Computed values

Ba-Ca-Au-Zn compound BaCaAuZn [No. 38]
functional: r²SCAN
states at Fermi level with spin-orbit coupling: 0.64 per eV per atom

Zr-Ni-Au compound ZrNiAu [No. 107]
functional: r²SCAN
states at Fermi level with spin-orbit coupling: 0.39 per eV per atom

ordered Ta1.5Nb1.5Ru [No. 71]
functional: r²SCAN
states at Fermi level with spin-orbit coupling: 0.42 per eV per atom
cohesive energy with spin-orbit coupling: 7.00 eV/atom

Ca-Pd-Sn compound CaPd3Sn2 [No. 191]
functional: r²SCAN
states at Fermi level with spin-orbit coupling: 0.47 per eV per atom

Fe-Ir-Cu-Ga compound FeIr4CuGa2 [No. 123]
functional: r²SCAN
states at Fermi level with spin-orbit coupling: 0.42 per eV per atom

calcium gold germanide (Ca4AuGe3) [No. 25]
functional: r²SCAN
states at Fermi level with spin-orbit coupling: 0.44 per eV per atom

BaBiKO6Po [No. 11]
functional: r²SCAN
states at Fermi level with spin-orbit coupling: 0.12 per eV per atom

Ba-Au-Zn compound BaAu2Zn [No. 62]
functional: r²SCAN
states at Fermi level with spin-orbit coupling: 0.45 per eV per atom